{"compound": "ZnMg₄O₅", "space_group": "I4/m", "system": "bands: hse06, direction: fastest, kelvin: 600, field: 100, length: 50", "method": "ensemble Monte Carlo (on r2SCAN's valleys corrected by HSE06)", "drift velocity of electrons at 100 kV/cm and 600 K [10⁷ cm/s]": 0.40, "mean energy of electrons at 100 kV/cm and 600 K [eV]": 0.084, "mean velocity of electrons over their first 50 nm at 100 kV/cm and 600 K [10⁷ cm/s]": 0.38, "electron mobility along the field by Monte Carlo at 600 K [cm²/(V s)]": 44}
{"compound": "NbW3", "space_group": "Fm-3m", "system": "start: PBEsol", "method": "G₀W₀@PBEsol", "lifetime of electrons at 2 eV by G0W0 from PBEsol [fs]": 21.5, "inelastic mean free path of electrons at 2 eV by G0W0 from PBEsol [nm]": 15.1, "lifetime of holes at 2 eV by G0W0 from PBEsol [fs]": 10.7, "inelastic mean free path of holes at 2 eV by G0W0 from PBEsol [nm]": 4.7, "inelastic mean free path of electrons at 5 eV by G0W0 from PBEsol [nm]": 1.9}
{"compound": "Hg₂ScLaLi₂Sb₄", "space_group": "P3̄m1", "system": "temperature: 300, bands: hse06, doping: 20", "method": "Boltzmann transport with scattering in proportion to the density of states (r2SCAN's bands fitted to HSE06's, with spin-orbit coupling)", "Seebeck coefficient with 10²⁰ electrons per cm³ at 300 K, with scattering in proportion to the density of states [μV/K]": -53, "Seebeck coefficient with 10²⁰ holes per cm³ at 300 K, with scattering in proportion to the density of states [μV/K]": 17}
{"compound": "SnCs₃PTe₂", "space_group": "P2₁/c", "method": "r2SCAN+rVV10", "magnetic moment [μB per atom]": 0.00}